DFT results

| formula | system | method | remark | result |
|---|---|---|---|---|
| reaction Mo(PhEt)2* + O* → Mo(cyclo[C(CHCH3)CHCHCHCHCH])(PhEt)* + OH* on Mo(321) | PhEt: ethylbenzene | harmonic transition-state theory on rev-vdW-DF2 | this method missed its lab check on barriers; the barrier may be too low, as DFT didn't follow the whole path | log10(kf/s⁻¹) at 200 °C, per site at unit coverages -1.0; log10(kf/s⁻¹) at 300 °C, per site at unit coverages 1.3; log10(kf/s⁻¹) at 400 °C, per site at unit coverages 3.0 |
| the reaction cyclo[CH(SiCl)CHCHCHCH]* → (Cp)* + SiCl* on Si-terminated PtSi(011) (axes b < a < c) | - | harmonic transition-state theory on RPBE//rev-vdW-DF2 | - | log10 k_fwd (s⁻¹) at 200 °C 7.2; log10 k_fwd (s⁻¹) at 300 °C 8.4; log10 k_fwd (s⁻¹) at 400 °C 9.3; log₁₀(k_−1/s⁻¹), reverse step, per site with θ = 1 for each reacting adsorbate, T = 300 °C 10.0 |
| reaction Mo(N(CH3)2)4(NH2)* → Mo(HN(CH3)2)(N(CH3)2)3(NH)* on Mo/N-terminated β-Mo2N(001) | - | harmonic transition-state theory on optB88-vdW//rev-vdW-DF2 | the same calculation in rev-vdW-DF2 missed its lab check on barriers | log10 k_fwd (s⁻¹) at 200 °C 0.4; log10 k_fwd (s⁻¹) at 300 °C 2.5; log10 k_fwd (s⁻¹) at 400 °C 4.0; 300 °C reverse rate constant, log10(k/s⁻¹) -0.2 |
| dissociation of adsorbed AlH₃Cl into adsorbed AlH₃ and an adsorbed Cl atom on Al-terminated γ-TiAl(110) | - | harmonic transition-state theory on rev-vdW-DF2 | this method missed its lab check on barriers; a bond is so stretched that an adsorbate may be little more than its pieces; the saddle has no imaginary mode on a rigid slab | log10 k_fwd (s⁻¹) at 200 °C 3.9; log10 k_fwd (s⁻¹) at 300 °C 5.4; log10 k_fwd (s⁻¹) at 400 °C 6.5 |